Crystal  Space group  System  Functional  Result
GdOF  R-3m  gap: HSE06, wavelength: 589, thickness: 500  r²SCAN with independent particles and HSE06's gap  polarization anisotropy of the absorption onset 0.24 eV; linear absorption coefficient at a wavelength of 589 nm 0.00 per μm; high-frequency dielectric constant ε_∞ in the independent-particle approximation 3.31; ν_d 57.4
KCuHfS3  Cmcm  gap: HSE06, wavelength: 589, thickness: 500  r²SCAN with independent particles and HSE06's gap  polarization anisotropy of the absorption onset 0.82 eV; linear absorption coefficient at a wavelength of 589 nm 1.91 per μm; maximum theoretical power conversion efficiency (PCE) of a solar absorber layer 500 nm thick 24.7 %; high-frequency dielectric constant ε_∞ in the independent-particle approximation 6.46
hexagonal LiNa₅Sb₂  P6̄m2, no. 187  gap: HSE06, wavelength: 808, thickness: 500  r²SCAN with independent particles and HSE06's gap  polarization anisotropy of the absorption onset 0.37 eV; linear absorption coefficient at a wavelength of 808 nm 2.03 per μm; maximum theoretical power conversion efficiency (PCE) of a solar absorber layer 500 nm thick 29.1 %; high-frequency dielectric constant ε_∞ in the independent-particle approximation 7.32
monoclinic NbCsI₆  C2/c, no. 15  gap: HSE06, wavelength: 589, thickness: 500  r²SCAN+rVV10 with independent particles and HSE06's gap  polarization anisotropy of the absorption onset 0.18 eV; linear absorption coefficient at a wavelength of 589 nm 39.74 per μm; maximum theoretical power conversion efficiency (PCE) of a solar absorber layer 500 nm thick 30.9 %; high-frequency dielectric constant ε_∞ in the independent-particle approximation 8.21
TlAgS  Cmcm  gap: HSE06, wavelength: 589, thickness: 500  r²SCAN with independent particles and HSE06's gap  polarization anisotropy of the absorption onset 0.44 eV; linear absorption coefficient at a wavelength of 589 nm 4.87 per μm; maximum theoretical power conversion efficiency (PCE) of a solar absorber layer 500 nm thick 22.9 %; high-frequency dielectric constant ε_∞ in the independent-particle approximation 8.94
ottemannite Sn₂S₃  Pnma, no. 62  gap: HSE06, wavelength: 589, thickness: 500  r²SCAN+rVV10 with independent particles and HSE06's gap  polarization anisotropy of the absorption onset 0.34 eV; linear absorption coefficient at a wavelength of 589 nm 2.54 per μm; maximum theoretical power conversion efficiency (PCE) of a solar absorber layer 500 nm thick 25.3 %; high-frequency dielectric constant ε_∞ in the independent-particle approximation 8.66